pristine Al(111), surface Al atom (bonded to 7 Al, and to Cl and W of the adsorbate; 0.3 Å above the adsorbate-free surface's top heavy atom) beside the adsorbed product of the step WCl5 → WCl4* + Cl*, 0.91 nm⁻² coverage / r²SCAN+rVV10 (remark: the product may have lower forms) / smallest bonded Al–Al distance 2.80 angstrom / longest Al-Al bond distance 2.99 angstrom / bond length between surface Al and adsorbate Cl 2.33 angstrom / bond length between surface Al and adsorbate W 2.95 angstrom